Computed values

RbLiBr₂ (No. 129)
functional: DFT-PBEsol
direction-averaged optical dielectric constant: 2.895
directionally averaged long-wavelength refractive index: 1.702
birefringence (n_e − n_o): -0.030

Ba₄SbTe₂Br (No. 139)
functional: DFT-HSE06
calculated lowest direct bandgap: 1.257 eV

InGaPSb (No. 17), on the lattice of InGaPAs
functional: DFT-r2SCAN
avg. NN distance r_NN: 2.428 Å
Sb-site bond length averaged over the 4 nearest neighbours: 2.601 Å

La₃YO (No. 221), at 1 GPa
functional: DFT-PBEsol
electronic density of states near the Fermi level (within about 0.2 eV): 0.831 states/eV per atom

Sr₂IrGe (No. 38)
functional: DFT-r2SCAN
electronic density of states near the Fermi level (within about 0.2 eV): 0.490 states/eV per atom
average Fermi velocity: 4.327 10⁵ m/s
orientationally averaged unscreened plasma frequency: 3.471 eV
direction-averaged ρλ: 22.92 10⁻¹⁶ Ω m²

ZnNiP (No. 139)
functional: DFT-PBEsol
bulk resistivity × MFP, basal plane: 13.14 10⁻¹⁶ Ω m²
c-axis resistivity–mean free path product: 34.53 10⁻¹⁶ Ω m²
Poisson's ratio ν_H in the Hill approximation: 0.313
aggregate compressional wave velocity V_P: 5.819 km/s
S-wave velocity of the polycrystalline material: 3.034 km/s
Debye temperature (elastic): 431.8 K

SnSi5C6 (Pmm2)
functional: DFT-PBEsol
aggregate compressional wave velocity V_P: 10.10 km/s
S-wave velocity of the polycrystalline material: 6.270 km/s
Debye temperature (elastic): 921.7 K

AlBN₂ (No. 115)
functional: PET-MAD-S 1.6 (machine-learned potential)
volume per atom: 8.0 A^3/atom

CsIS₂O (No. 8)
functional: DFT-r2SCAN
max. Γ phonon freq. (computed cell): 755.7 cm^-1
mixing energy relative to CsIO₃ and CsIS₃ in the R3m structure: 55.41 meV/atom

Nb₄S₃Se₅ (No. 156)
functional: r²SCAN+D3(BJ)
lowest zone-centre optic mode frequency (negative when imaginary): 12.31 cm^-1

InAl2NP2 (I-4m2), -4.5% uniaxial strain along [001]
functional: WC
volume per atom: 17.4 A^3/atom

CsK₂Co₃Se₆ (No. 12)
functional: DFT-r2SCAN
remark: doubtful
orientationally averaged effective hole mass (harmonic average): 0.934 m_0

YScInN₃ (No. 44), -1.5% biaxial strain in the (001) plane, other dimensions held
functional: WC
calculated lowest direct bandgap: 1.382 eV

Ca2Li2SeTeF2 (P4mm)
functional: DFT-r2SCAN
total (electronic + ionic) dielectric constant: 12.4

In₂Al₂P₃Sb (No. 160), +2% biaxial strain in the (11-20) plane
functional: DFT-r2SCAN
calculated electronic band gap: 0.51 eV

Ru₃AgNi₂ (No. 156)
functional: PET-OMat-S (machine-learned potential)
single-crystal elastic constant C44: 62.42 GPa
Poisson's ratio ν_H in the Hill approximation: 0.305
aggregate compressional wave velocity V_P: 5.457 km/s
S-wave velocity of the polycrystalline material: 2.888 km/s
Debye temperature (elastic): 402.9 K

WB₂ (No. 166)
functional: r²SCAN+rVV10
electronic density of states near the Fermi level (within about 0.2 eV): 0.118 states/eV per atom

Mg₂Cd₂SSe₃ (No. 156), +2% biaxial strain in the (11-20) plane, other dimensions held
functional: r²SCAN+D4
direction-averaged optical dielectric constant: 5.018
directionally averaged long-wavelength refractive index: 2.240

Mg₄Pd₃AuAl₂ (No. 5)
functional: DFT-r2SCAN
mean bond length at the Pd site for 10-fold coordination: 2.749 Å
mean bond length at the Au site for 10-fold coordination: 2.786 Å

RbPtO₆I (No. 149), +1.6% biaxial strain in the (11-20) plane
functional: DFT-HSE06
calculated electronic band gap: 3.79 eV

Sr₃Ti₂ZrO₉ (No. 164), -2.4% biaxial strain in the (0001) plane
functional: HSE03
calculated electronic band gap: 3.43 eV

Al4NSb3 (I-42m), +3% uniaxial strain along [110]
functional: MACE-MPA-0 (machine-learned potential)
E_strain: 4.627 meV/atom
stress along the uniaxial loading direction (positive for tension): 2.115 GPa

Y₃InS₆ (No. 146)
functional: MACE-MPA-0 (machine-learned potential)
remark: without LO-TO splitting
highest phonon wavenumber at q = 0 (without LO–TO splitting): 314 cm^-1

SrZnInGa₂ (No. 44)
functional: N12
ΔE_f: -0.31 eV atom⁻¹

TiAsH (No. 216)
functional: BLYP
electronic density of states near the Fermi level (within about 0.2 eV): 0.773 states/eV per atom
average Fermi velocity: 1.859 10⁵ m/s

WC-type RuB
functional: DFT-r2SCAN
bulk resistivity × MFP, basal plane: 7.965 10⁻¹⁶ Ω m²
c-axis resistivity–mean free path product: 24.95 10⁻¹⁶ Ω m²

AlB₃P₂Sb₂ (No. 35), at 12 GPa
functional: DFT-r2SCAN
lattice parameter a: 6.901 Å
unit-cell edge length b: 7.129 Å
cell length c: 5.035 Å
ρ_calc: 4.892 g/cm^3
avg. NN distance r_NN: 2.080 Å
min. P–1NN distance: 1.980 Å

Co₈SiGe₃ (No. 221)
functional: DFT-PBEsol
volume per atom: 12.5 A^3/atom

LiCo₂Si (No. 225), on the lattice of LiRh2Si
functional: SCAN
magnetic moment per atom: 0.00 μB per atom

SrZn₂P₂ (No. 139)
functional: HSE03
volume per atom: 20.3 A^3/atom

MgHg2Zn3Te6 (P3m1)
functional: r²SCANh
calculated electronic band gap: 1.26 eV

AlGa3N2P2 (P3m1), on the lattice of AlGa3N2As2
functional: MACE-MPA-0 (machine-learned potential)
lowest zone-centre optic mode frequency (negative when imaginary): 66.36 cm^-1